{"formula": "Hf5CrN6", "sg": "C2/m, no. 12", "xc": "vdW-DF2", "remark": "not the ground state; doubtful: it includes the strain energy of another functional's geometry", "heat of formation [eV/atom]": -1.4}
{"formula": "Sr2Au2PAs", "sg": "P-6m2, no. 187", "xc": "MACE-MPA-0 (machine-learned potential)", "heat of formation [eV/atom]": -0.9}
{"formula": "ScPt5As", "sg": "P4/mmm", "xc": "OFR2", "heat of formation [eV/atom]": -0.8}
{"formula": "BaRhSi", "sg": "P213, no. 198", "xc": "DFT-PBEsol", "heat of formation [eV/atom]": -0.7}
{"formula": "Pt5S3Se6Te", "sg": "P3m1", "xc": "rev-vdW-DF2", "heat of formation [eV/atom]": -0.4}
{"formula": "TaTi3P2", "sg": "I4mm, no. 107", "xc": "AM05", "remark": "doubtful: it includes the strain energy of another functional's geometry", "heat of formation [eV/atom]": -1.0}
{"formula": "Ca3Al2S5Se", "sg": "R3, no. 146", "xc": "DFT-r2SCAN", "heat of formation [eV/atom]": -1.7}
{"formula": "YNi2Mg3", "sg": "P6/mmm, no. 191", "xc": "DFT-PBEsol", "heat of formation [eV/atom]": -0.1}
{"formula": "La2Ni3MnSn4", "sg": "P-4m2, no. 115", "xc": "MS-B86bl", "remark": "not the ground state; doubtful: it includes the strain energy of another functional's geometry", "heat of formation [eV/atom]": -0.6}
{"formula": "MgV2B6", "sg": "P6/mmm, no. 191", "xc": "AM05", "remark": "doubtful: it includes the strain energy of another functional's geometry", "heat of formation [eV/atom]": -0.6}
{"formula": "VRh2Ga", "sg": "I4/mmm, no. 139", "xc": "RPA@PBEsol", "remark": "doubtful: it includes the strain energy of another functional's geometry", "heat of formation [eV/atom]": -0.6}
{"formula": "InGa3AsP3", "sg": "Amm2, no. 38", "xc": "DFT-PBEsol", "heat of formation [eV/atom]": -0.3}